Calculated properties

Task: estimate the DFT-PBEsol result for diffusion of the interstitial O along the Σ3 (112)[1-10] symmetric tilt grain boundary in CsCl-type RhAl (remark: not checked against measurements).
Answer: segregation energy referenced to the identical defect in bulk RhAl (negative values favor segregation) -1.69 eV